Task: estimate the HISS result for amorphous gallium zinc oxide (5:1 Ga:Zn) with one O replaced by F (at an O site originally bonded to Ga at 1.83 Å, Ga at 1.86 Å, Ga at 1.93 Å) (remark: a learned potential made the glass; not checked against measurements; one site in one model).
Answer: Fermi level, counted upwards from the conduction band minimum, at which the ion takes two electrons and parts into a neutral O vacancy and a distant ion (charge +1) -0.40 eV

Q: What does r2SCAN with HSE06 band edges give for an interstitial C atom (C_i) in ordered In0.25Al0.75P [P-43m, no. 215] (an ordered alloy) (remark: a lower state may be missing; a charge may not be stable; the host's gap may be too narrow)?
A: The transition level ε(2+/+) measured from the VBM is 0.24 eV, the transition level ε(2+/+) measured down from the CBM is 2.16 eV, the transition level ε(+/0) measured from the VBM is 1.43 eV, the transition level ε(+/0) measured down from the CBM is 0.97 eV, the transition level ε(0/−) measured from the VBM is 1.64 eV and the transition level ε(0/−) measured down from the CBM is 0.77 eV.

Q: What does rev-vdW-DF2 give for a 3-atom Ru cluster on hydroxylated monoclinic HfO2(-111), with 2.3 terminal OH and 2.3 bridging OH per nm² (lowest form found, unreacted with the surface) (remark: the same calculation in r2SCAN+rVV10 missed its lab check; rests on an intact structure that is metastable against reacting with the surface)?
A: The excess energy per atom relative to the bulk metal is 3.39 eV and the mean adsorption energy per atom relative to free atoms (positive = exothermic) is 3.77 eV.

Q: What does HSE give for Ir replacing Si (Ir_Si) in 4H-carborundum (4H polytype, charge -2, spin 3/2, on the hexagonal site of Si, about C3v symmetry, nucleus: Si with 4 C at 1.83 to 1.90 Å, 3.09 Å from the atom with the most spin, mean of 3 alike) (remark: the isotropic part lacks core polarization)?
A: The ²⁹Si a_iso is -9.12 MHz and the ²⁹Si dipolar hyperfine coupling T (A∥ = a_iso + 2T) is -0.38 MHz.